Calculated properties

Co on Ir's site in IrAl (Pm-3m) was studied in PBEsol on r2SCAN geometries (remark: not checked against measurements; may not be converged with the cell's size), where its heat of solution of cobalt (references: bulk Co and bulk Ir) equals 0.49 eV.
Within r²SCAN, interstitially incorporated Ni in amorphous Ta3N5 (+1 charge state, Fermi level at the middle of the gap, averaged over supercells using the most stable site in each) (remark: not checked against measurements; a learned potential made the glass) is found to have an E_sol (ref. bulk Ni) of -0.36 eV and a solution energy referenced to the isolated Ni atom of -4.95 eV.
Ag incorporated on the Al sublattice in cubic ScAl (Pm-3m) (chemical potentials bounded by the elemental phases or spontaneous vacancy formation, competing compounds not considered) was studied in r²SCAN (remark: not checked against measurements), where its solution energy of Ag under Sc-rich conditions, relative to bulk Ag equals -0.55 eV and its solution energy of Ag under Al-rich conditions, relative to bulk Ag equals 0.43 eV.
Within r²SCAN, Sb incorporated on the Al sublattice in cubic Mo3Al (Pm-3n) (chemical potentials bounded by the elemental phases or spontaneous vacancy formation, competing compounds not considered) (remark: not checked against measurements) is found to have a solution energy of Sb under Mo-rich conditions, relative to bulk Sb of 0.22 eV and a solution energy of Sb under Al-rich conditions, relative to bulk Sb of 1.24 eV.
Within r2SCAN+rVV10 on rescaled r2SCAN geometries, boron trapped by the cobalt vacancy in cubic cobalt monosilicide (CoSi) (P2_13) (B with 3 Co and 4 Si neighbors, incl. Co vacancy formation, μ_B from B2H6 with H2 as product, μ_Co from pure Co) (remark: not checked against measurements) is found to have an energy of solution ΔE_sol (ZPE not included) of 3.86 eV and a ΔE_sol (with r2SCAN ZPE correction) of 3.49 eV.
Zr on Ti's site in TiB2 (P6/mmm) (rich limits set by the pure elements or spontaneous vacancies, ignoring other compounds) was studied in PBEsol on r2SCAN geometries (remark: not checked against measurements; may not be converged with the cell's size), where its solution energy of Zr under Ti-rich conditions, relative to bulk Zr equals 0.71 eV and its solution energy of Zr under B-rich conditions, relative to bulk Zr equals -2.68 eV.
Interstitial Be in cubic niobium carbide (NbC) (Fm-3m) was studied in RPBE on r2SCAN geometries (remark: not checked against measurements; the ideal crystal is unstable in this method), where its dissolution energy of Be, referenced to bulk Be equals 2.76 eV.
Within r2SCAN+rVV10 on rescaled r2SCAN geometries, interstitial F in cubic platinum dialuminide (PtAl2) (Fm-3m) (most stable site, F next to 2 Al, host Pt displaced off the lattice sites, F taken from HF with release of H2) (remark: not checked against measurements; the lowest interstitial has a host atom off its site, which may take a high barrier to reach; in the undisturbed crystal it would dissolve less, bind to vacancies more strongly and perhaps move faster) is found to have an energy of solution ΔE_sol (ZPE not included) of 0.36 eV and a ΔE_sol (with r2SCAN ZPE correction) of 0.30 eV.
Interstitial Nb in orthorhombic titanium disilicide (TiSi2) (Cmcm) was studied in PBEsol on r2SCAN geometries (remark: not checked against measurements; it pushes an atom of Ti off its site), where its dissolution energy of Nb, referenced to bulk Nb equals 4.53 eV.
interstitially incorporated Zn in amorphous Na2Si2O5 (defect charge 0, energetically preferred site of each cell, arithmetic mean over cells) was studied in r²SCAN (remark: not checked against measurements; a learned potential made the glass), where its E_sol (ref. bulk Zn) equals 1.44 eV and its solution energy referenced to the isolated Zn atom equals -0.04 eV.
Within RPBE on r2SCAN geometries, Ga incorporated on the Si sublattice in hexagonal pentatitanium trisilicide (Ti5Si3) (P6_3/mcm) (remark: not checked against measurements) is found to have a heat of solution of gallium (references: bulk Ga and bulk Si) of 0.89 eV.
Within r²SCAN, interstitial Br in TiSi (Pnma) (most stable site, Br takes a site of Si and pushes that atom out, Br next to 5 Ti and 2 Si, host Si displaced off the lattice sites, Br taken from Br2 gas) (remark: not checked against measurements; the lowest interstitial has a host atom off its site, which may take a high barrier to reach; in the undisturbed crystal it would dissolve less, bind to vacancies more strongly and perhaps move faster; the small cell strains the interstitial, raising its energy) is found to have an energy of solution ΔE_sol (ZPE not included) of 6.54 eV and a ZPE-corrected solution energy of 6.57 eV.
Rh incorporated on the Ta sublattice in hexagonal tantalum nitride (TaN) (P-6m2) (chemical potentials bounded by the elemental phases or spontaneous vacancy formation, competing compounds not considered) was studied in PBEsol on r2SCAN geometries (remark: not checked against measurements), where its solution energy of Rh under Ta-rich conditions, relative to bulk Rh equals 3.63 eV and its solution energy of Rh under N-rich conditions, relative to bulk Rh equals 0.97 eV.
an extra Ir atom in amorphous GeO2 (charge +3, Fermi level at mid-gap, mean over cells' lowest sites) was studied in DD-PBE0 on r2SCAN geometries (remark: not checked against measurements; a learned potential made the glass), where its solution energy referenced to the isolated Ir atom equals -2.61 eV.
Within r²SCAN, Pt on Ni's site in Ni2Si (Pnma) (the lowest of the inequivalent sites) (remark: not checked against measurements) is found to have a heat of solution of platinum (references: bulk Pt and bulk Ni) of 0.11 eV.
Within RPBE on r2SCAN geometries, interstitial Cr in hexagonal tantalum disilicide (TaSi2) (P6_222) (remark: not checked against measurements) is found to have a dissolution energy of Cr, referenced to bulk Cr of 2.80 eV.
Within RPBE on r2SCAN geometries, La incorporated on the Si sublattice in orthorhombic iridium monosilicide (IrSi) (Pnma) (remark: not checked against measurements; may not be converged with the cell's size) is found to have a heat of solution of lanthanum (references: bulk La and bulk Si) of 2.86 eV.
Ti incorporated on the Zr sublattice in orthorhombic zirconium disilicide (ZrSi2) (Cmcm) was studied in optB86b-vdW on r2SCAN geometries (remark: not checked against measurements), where its heat of solution of titanium (references: bulk Ti and bulk Zr) equals 0.57 eV.
Within PBEsol on r2SCAN geometries, interstitially incorporated P in amorphous Ru46W28N26 (relaxed from the largest voids, site-averaged) (remark: not checked against measurements; a learned potential made the glass; the glass settled further at some sites) is found to have an E_sol (ref. bulk P) of -0.88 eV.
Sn incorporated on the Si sublattice in hexagonal palladium silicide (Pd2Si) (P-62m) (lowest-energy inequivalent site, rich limits bounded by the elemental phases or spontaneous vacancy formation, competing compounds not considered) was studied in r²SCAN (remark: not checked against measurements), where its solution energy of Sn under Pd-rich conditions, relative to bulk Sn equals -1.71 eV and its solution energy of Sn under Si-rich conditions, relative to bulk Sn equals 0.37 eV.
interstitially incorporated Sb in amorphous Zr41Si11N48 (relaxed from the largest voids, site-averaged) was studied in RPBE on r2SCAN geometries (remark: not checked against measurements; a learned potential made the glass), where its E_sol (ref. bulk Sb) equals 1.00 eV.
interstitially incorporated Ir in amorphous Na2Si2O5 (+2 charge state, Fermi level at the middle of the gap, averaged over supercells using the most stable site in each) was studied in PBEsol on r2SCAN geometries (remark: not checked against measurements; a learned potential made the glass), where its E_sol (ref. bulk Ir) equals 3.81 eV and its solution energy referenced to the isolated Ir atom equals -4.57 eV.
Mn incorporated on the Ru sublattice in cubic RuTi (Pm-3m) (chemical potentials bounded by the elemental phases or spontaneous vacancy formation, competing compounds not considered) was studied in r²SCAN (remark: not checked against measurements), where its solution energy of Mn under Ru-rich conditions, relative to bulk Mn equals 1.18 eV and its solution energy of Mn under Ti-rich conditions, relative to bulk Mn equals -0.51 eV.
Within r²SCAN, interstitially incorporated Ta in amorphous Pd80Si20 (relaxed from the largest voids, site-averaged) (remark: not checked against measurements; a learned potential made the glass) is found to have an E_sol (ref. bulk Ta) of -0.27 eV.
Within optB86b-vdW on r2SCAN geometries, Ta incorporated on the Rh sublattice in orthorhombic rhodium silicide (RhSi) (Pnma) (chemical potentials bounded by the elemental phases or spontaneous vacancy formation, competing compounds not considered) (remark: not checked against measurements; may not be converged with the cell's size) is found to have a solution energy of Ta under Rh-rich conditions, relative to bulk Ta of 1.90 eV and a solution energy of Ta under Si-rich conditions, relative to bulk Ta of 0.33 eV.
Within r²SCAN, Na on Ta's site in Ta5N6 (P63/mcm) (the lowest of the inequivalent sites) (remark: not checked against measurements; the ideal crystal is unstable in this method) is found to have a heat of solution of sodium (references: bulk Na and bulk Ta) of -0.21 eV.
interstitially incorporated Al in amorphous GeSe (+3 charge state, Fermi level at the middle of the gap, averaged over supercells using the most stable site in each) was studied in r²SCAN (remark: not checked against measurements; a learned potential made the glass), where its E_sol (ref. bulk Al) equals -0.09 eV and its solution energy referenced to the isolated Al atom equals -3.68 eV.
an additional Tl atom in F-doped silica glass (SiOF) with 7% F (defect charge 0, energetically preferred site of each cell, arithmetic mean over cells) was studied in r²SCAN (remark: not checked against measurements; the glass is a bond-switching model), where its E_sol (ref. bulk Tl) equals 1.83 eV and its solution energy referenced to the isolated Tl atom equals -0.25 eV.
an extra Mo atom in organosilicate glass (SiCOH) with CH2 as a quarter of its bridges (charge 0, mean over cells' lowest sites) was studied in DD-PBE0 on r2SCAN geometries (remark: not checked against measurements; the glass is a bond-switching model; this method may prefer other sites), where its solution energy referenced to the isolated Mo atom equals -0.34 eV.
Cr on Ta's site in Ta (P42/mnm) (the lowest of the inequivalent sites) was studied in optB86b-vdW on r2SCAN geometries (remark: not checked against measurements), where its dissolution energy of Cr, referenced to bulk Cr equals 0.10 eV.
Within PBEsol on r2SCAN geometries, interstitially incorporated Bi in amorphous W36Si14N50 (relaxed from the largest voids, site-averaged) (remark: not checked against measurements; a learned potential made the glass; an estimate, as the glass settled further at some sites; the glass settled further at some sites) is found to have an E_sol (ref. bulk Bi) of 1.08 eV.
Within RPBE on r2SCAN geometries, Sb incorporated on the vanadium sublattice in trigonal divanadium nitride (V2N) (P-31m) (chemical potentials bounded by the elemental phases or spontaneous vacancy formation, competing compounds not considered) (remark: not checked against measurements) is found to have a solution energy of Sb under V-rich conditions, relative to bulk Sb of 4.83 eV and a solution energy of Sb under N-rich conditions, relative to bulk Sb of 3.56 eV.